Computed values

LaPd (space group Pnma), on the lattice of PuPd / rVV10 / DOS near E_F (about ±0.2 eV) 0.786 states/eV per atom
Pb5Ge2Sn3 (space group Imm2) / PBEsol / DOS near E_F (about ±0.2 eV) 0.213 states/eV per atom
orthorhombic MnCo (space group Pnma) / PBEsol / DOS near E_F (about ±0.2 eV) 1.089 states/eV per atom / isotropic shear modulus μ (Hill approximation) 178.5 GPa / Young's modulus (Voigt–Reuss–Hill average) 449.4 GPa / ν (Hill average) 0.259 / polycrystalline P-wave velocity 7.620 km s⁻¹ / speed of sound (shear waves, polycrystal) 4.347 km s⁻¹
U2Ti (space group P6/mmm) / PBEsol / DOS near E_F (about ±0.2 eV) 1.419 states/eV per atom / average Fermi velocity 2.243 10⁵ m/s
monoclinic MnVSe₃ (space group P2₁/m), +2.25% (001) biaxial strain, out-of-plane dimension fixed / rVV10 / DOS near E_F (about ±0.2 eV) 0.559 states/eV per atom / largest atomic spin magnetic moment 3.129 μ_B / strain energy 5.224 meV atom⁻¹ / direction-averaged in-plane stress σ_ip (positive for tension) 1.789 GPa
PtIrGeSi (space group Pm), +0.75% biaxial strain in the (010) plane / PBEsol / DOS near E_F (about ±0.2 eV) 0.169 states/eV per atom / strain energy 1.578 meV atom⁻¹ / direction-averaged in-plane stress σ_ip (positive for tension) 2.240 GPa
ZrW2CrC4 (space group R3m) / r²SCAN / DOS near E_F (about ±0.2 eV) 0.355 states/eV per atom / DOS spin polarization near E_F -6.61 % / largest atomic spin magnetic moment 2.434 μ_B
trigonal TiNi₂Si₆ (space group P3̄m1), ε_biax = -3% in the (0001) plane / rev-vdW-DF2 / DOS near E_F (about ±0.2 eV) 0.385 states/eV per atom
RhPdNi2Si2 (space group P4mm), on the lattice of RhPdNi2Ge2 / r²SCAN / DOS near E_F (about ±0.2 eV) 0.351 states/eV per atom
tetragonal ScMn₂P₂ (space group I4/mmm) / PBEsol / DOS near E_F (about ±0.2 eV) 0.806 states/eV per atom / DOS spin polarization near E_F -28.19 % / largest atomic spin magnetic moment 0.631 μ_B
cubic lanthanum dicarbide (LaC₂) (space group Fm3̄m), with the lattice vectors of LaN₂ / rSCAN / DOS near E_F (about ±0.2 eV) 0.836 states/eV per atom / average Fermi velocity 5.418 10⁵ m/s
cubic Cu₂CoSn (space group F4̄3m), with the lattice vectors of Au₂CoSn / AM05 / DOS near E_F (about ±0.2 eV) 1.005 states/eV per atom / average Fermi velocity 2.966 10⁵ m/s / DOS spin polarization near E_F -60.14 % / largest atomic spin magnetic moment 1.381 μ_B